First-principles data

Calculations on CaPd2AsP3 (space group Imm2) (+2.4% biaxial strain in the (001) plane) with BEEF-vdW yield a V/N of 21 Å³/atom.